{"formula": "HgAu2S2", "sg": "P21", "xc": "r²SCAN+rVV10", "volumetric mass density [g/cm3]": 9.78, "E_hull (compound itself excluded from the hull) [meV per atom]": 16, "cohesive energy per atom [eV atom⁻¹]": 3.03}
{"formula": "SBr2", "sg": "P31", "xc": "r²SCAN+D4", "volumetric mass density [g/cm3]": 3.29, "E_hull (compound itself excluded from the hull) [meV per atom]": 132}
{"formula": "NaSrFe2O6", "sg": "Fm-3m", "xc": "r2SCAN", "volumetric mass density [g/cm3]": 4.98, "E_hull (compound itself excluded from the hull) [meV per atom]": 72, "cohesive energy per atom [eV atom⁻¹]": 4.74, "electronic DOS g(EF) [per eV per atom]": 0.27}
{"formula": "IrSBr", "sg": "P-3", "xc": "r²SCAN+rVV10", "volumetric mass density [g/cm3]": 8.39, "E_hull (compound itself excluded from the hull) [meV per atom]": 33, "cohesive energy per atom [eV atom⁻¹]": 4.48}
{"formula": "BaLaCo2O6", "sg": "P42/mmc", "xc": "r2SCAN", "volumetric mass density [g/cm3]": 6.99, "E_hull (compound itself excluded from the hull) [meV per atom]": 61, "cohesive energy per atom [eV atom⁻¹]": 5.48}
{"formula": "NaCo2S2", "sg": "P-3m1", "xc": "r2SCAN", "volumetric mass density [g/cm3]": 4.06, "cohesive energy per atom [eV atom⁻¹]": 3.92, "electronic DOS g(EF) [per eV per atom]": 0.135}
{"formula": "Be2Ge", "sg": "Fm-3m", "xc": "PBE", "volumetric mass density [g/cm3]": 3.88, "cohesive energy per atom [eV atom⁻¹]": 3.48, "electronic DOS g(EF) [per eV per atom]": 0.11}
{"formula": "MgSnO2(OH)2", "sg": "P21", "xc": "r²SCAN+rVV10", "volumetric mass density [g/cm3]": 4.89, "E_hull (compound itself excluded from the hull) [meV per atom]": 17, "cohesive energy per atom [eV atom⁻¹]": 4.58}
{"formula": "calcite-type VBO3", "sg": "R-3c", "xc": "r²SCAN+rVV10", "volumetric mass density [g/cm3]": 4.11, "E_hull (compound itself excluded from the hull) [meV per atom]": -16, "cohesive energy per atom [eV atom⁻¹]": 6.64}
{"formula": "CuScW2O8", "sg": "P1", "xc": "r2SCAN", "volumetric mass density [g/cm3]": 7.06, "cohesive energy per atom [eV atom⁻¹]": 6.27}
{"formula": "Cs3GaF6", "sg": "C2/m", "xc": "r²SCAN+rVV10", "volumetric mass density [g/cm3]": 4.80, "cohesive energy per atom [eV atom⁻¹]": 4.16}
{"formula": "RuTeSe", "sg": "Pca21", "xc": "r2SCAN", "volumetric mass density [g/cm3]": 8.51, "E_hull (compound itself excluded from the hull) [meV per atom]": 21, "cohesive energy per atom [eV atom⁻¹]": 4.14}